Within r²SCAN ΔSCF on r²SCAN+rVV10 geometries, an O atom (in C4H12NO3Si; bonded to O and Si; accepting an H bond from O) of the adsorbed product of the step O-SiH2(NEt2)* + O3 → O-SiH(NEt2)(OOOH)* (earlier: SiH2(NEt2)2 binds at O-H and loses NEt2 as HNEt2) on hydroxylated α-cristobalite SiO2(101) (single silanols, 4.9 OH/nm²) (coverage 0.61 × 10¹⁴ cm⁻²) (remark: its lab check passed, but had no case like this; the product may have lower forms) is found to have an initial-state part of the O 1s shift (relative to the substrate's own line) of 1.57 eV.